Calculated properties

PBEsol gives ZnIn2Te4 (I-4) a CBM effective mass of 0.09 m_e. rev-vdW-DF2 predicts that In2Al4N5Sb (P3m1) (pressure: 3 GPa) has a cell volume per atom of 14 Å³/atom. PBE predicts that HfSnO4 (Cmmm) has a Hill-averaged shear modulus G_H of 90.84 GPa and a Young's modulus E in the Hill approximation of 233.2 GPa. PET-OMat-S (machine-learned potential) gives Ni4PdCuSn2 (R-3m) (remark: without LO-TO splitting) a highest phonon wavenumber at q = 0 (without LO–TO splitting) of 226 cm⁻¹. r2SCAN predicts that ZrWSn2S8 (C2/m) (strained +1.12% in shear between [010] and [001]) has a N(E) within ~0.4 eV of E_F of 0.357 states/eV per atom, an energy relative to the unstrained structure of 0.163 meV per atom and a shear stress of 0.200 GPa. LDA gives 2H-GaAs (+3.6% axial strain in the [11-20] direction) an energy relative to the unstrained structure of 9.971 meV per atom and a stress along the uniaxial loading direction (positive for tension) of 3.841 GPa. PBE gives YCo4Ga8 (I4/mmm) a net magnetic moment μ of 0.0 μ_B/atom. LDA predicts that Rb2MoO4 (Fd-3m) has a CBM effective mass of 3.05 m_e.